According to DD-RSH-CAM, Ru in an interstitial position (Ruᵢ) in indium(III) antimonide (remark: the guest may have taken a host atom's site) has a distance from the Ru atom to its nearest neighbour, Sb (charge +1) of 2.61 Å and a distance from the Ru atom to its nearest neighbour, In (charge 0) of 2.61 Å.